{"formula": "Al3 As2 In3 P4", "sg": "P3m1", "case": "V_P (q = 0) defect (site 2 of 4), 36-atom supercell", "xc": "DFT-r2SCAN", "average outward displacement of the defect's nearest neighbors [Å]": -0.068, "maximum host-atom displacement [Å]": 0.778}
{"formula": "Si2 Sn3", "sg": "Cm", "case": "V_Sn (q = 0) defect (site 5 of 6), 30-atom supercell", "xc": "DFT-r2SCAN", "average outward displacement of the defect's nearest neighbors [Å]": -0.499, "maximum host-atom displacement [Å]": 0.561}